Computed values

r²SCAN molecular dynamics run on bare monoclinic HfO2(-111) slab, recoil ejection of O from the surface, one trajectory with 13.7 eV imparted along the outward normal to O lying 1.94 Å below the uppermost atom and held to the surface by 4 O-Hf bonds, 1.31 nm² surface cell at 0 K finished: upward displacement of the O atom at 4.26 fs = 0.54 angstrom, upward displacement of the O atom at 8.87 fs = 1.07 angstrom, upward displacement of the O atom at 13.15 fs = 1.52 angstrom, upward displacement of the O atom at 19.19 fs = 2.05 angstrom, upward displacement of the O atom at 26.17 fs = 2.58 angstrom, upward displacement of the O atom at 32.69 fs = 3.01 angstrom